BiCdBaNa (#216)
functional: DFT (r2SCAN)
electron band mass: 0.17 m0

SnGeSc4S8 (#160), at the lattice parameters of SnGeSc4Se8
functional: DFT (r2SCAN)
electron band mass: 1.21 m0